First-principles data

Formula  Space group  Case  Method  Remark  Result  experiment
CoRu₇(10-10) slab  #187  -  r2SCAN  -  surface energy γ 2.96 J m⁻²  -
Pt(110) (Fm-3m)/GaAs(110) (F-43m) contact  -  -  r²SCAN+rVV10 with HSE06 band edges  this method failed a lab check: a barrier's change between two metals on one substrate  Schottky barrier to the conduction band 0.885 eV; Schottky barrier to the valence band 0.421 eV  Pt on GaAs: Schottky barrier for electrons = 0.86 eV (300 K, n-type), Schottky barrier for holes = 0.48 eV (300 K, p-type)
junction between InAs and Al₀.₄₃₇₅Ga₀.₅₆₂₅As₀.₀₆₂₅Sb₀.₉₃₇₅, (001) orientation, at the in-plane lattice constant of InAs  -  -  HSE06 + SOC  -  conduction band offset Ec(Al₀.₄₃₇₅Ga₀.₅₆₂₅As₀.₀₆₂₅Sb₀.₉₃₇₅) − Ec(InAs) 1.24 eV; valence band offset Ev(InAs) − Ev(Al₀.₄₃₇₅Ga₀.₅₆₂₅As₀.₀₆₂₅Sb₀.₉₃₇₅) -0.404 eV; computed band gap of InAs 0.300 eV; computed band gap of Al₀.₄₃₇₅Ga₀.₅₆₂₅As₀.₀₆₂₅Sb₀.₉₃₇₅ 1.13 eV  -
Li₂Te(111) (Fm-3m) grown on Ga₂Se₃(010) (Cc)  -  -  r²SCAN+rVV10  -  work of separation (WoS) 0.456 J m⁻²; shortest interatomic distance across the interface 2.50 Å; interface dipole Δ -1.30 eV  -
LiF(100) (Fm-3m)/SrS₂(001) (I4/mcm) junction, lattice match 3  -  -  r²SCAN+rVV10 with HSE06 band edges  -  valence band offset Ev(LiF) − Ev(SrS₂) -4.18 eV; conduction band offset Ec(LiF) − Ec(SrS₂) 5.29 eV  -
Sc₅Ni₂Bi  #123  -  r²SCAN+rVV10  -  net spin moment 0.32 μB per atom  -
V₃N₂  #167  partner: GaN(10-10), face: (1 0 1)  r²SCAN+rVV10  -  W_adh with GaN(10−10) (DFT, r²SCAN+rVV10) 2.30 J m⁻²; wetting ratio with the (10−10) surface of GaN calculated using r2SCAN with rVV10 nonlocal correlation 0.39; γ_int with GaN(10−10) (r2SCAN+rVV10) 2.71 J m⁻²  -
Fm-3m CaF2(111) on F-43m BAs(110)  -  -  r²SCAN+rVV10 with HSE06 band edges  -  valence band offset Ev(CaF₂) − Ev(BAs) -5.67 eV; conduction band offset Ec(CaF₂) − Ec(BAs) 2.07 eV  -